formula	system	method	remark	result
β-Si3N4(0001) with 6.0 OH and 6.0 NH per nm²	dicarbonyl(cyclopentadienyl)(ethyl)ruthenium adsorbed, 1.50 nm² cell, gas at 10 Pa	transition-state theory on ωB97M-V//r2SCAN+rVV10	not checked against measurements; the slab has a lower form	log10 of the equilibrium fractional coverage by the intact molecule, ignoring reactions (250 °C) -7.2
amorphous SiO2 with 4.1 OH/nm²	Mo(CO)6 adsorbed on a full inhibitor layer of butylphosphonic acid (bound by BuPO3H2 + OH* → PC4H10O3* + H2O; 3.4 per nm²), less one molecule per cell,, surface cell area 1.45 nm², p = 10 Pa	transition-state theory on HSE06-D3(BJ)//r2SCAN+rVV10	not checked against measurements; one patch of a glass that a learned potential made; the slab has a lower form; with estimated vibrations	log10 of the equilibrium fractional coverage by the intact molecule, ignoring reactions (250 °C) -4.6
pristine Mo(110)	Mo(CO)6 adsorbed on a full inhibitor layer of C6H6 (bound by C6H6 → C6H5* + ½ H2; 2.6 per nm²), less one molecule per cell,, surface cell area 1.54 nm², p = 10 Pa	transition-state theory on optB88-vdW//r2SCAN+rVV10	not checked against measurements; the adsorbed molecule has taken so much charge that it has all but reacted; with estimated vibrations	log10 of the equilibrium fractional coverage by the intact molecule, ignoring reactions (250 °C) 0.0
amorphous Al2O3 with 7.2 OH/nm²	MoCl5 adsorbed on a full inhibitor layer of acetylacetone (enol) (bound by Hacac + OH* → C5H7O2* + H2O; 3.6 per nm²), less one molecule per cell,, surface cell area 1.11 nm², p = 10 Pa	transition-state theory on rev-vdW-DF2//r2SCAN+rVV10	not checked against measurements; a better pose may have been missed; one patch of a glass that a learned potential made; the adsorbed precursor has a lower state, perhaps behind a barrier; the slab has a lower form; with estimated vibrations	log10 of the equilibrium fractional coverage by the intact molecule, ignoring reactions (400 °C) -8.9